Compound & System & Functional & Remark & Oxygen-17 quadrupolar coupling C_Q [MHz] \\
\hline
a-InGaZnO$_4$ model prepared by cooling at 3 K/ps & O atom (bonded to 2 Ga and 1 Zn at 1.84 to 2.05 Å), non-defective cell, melt-quench realization 4 & HSE06 on r2SCAN geometries & such values missed their lab check; a learned potential made the glass & 5.23 \\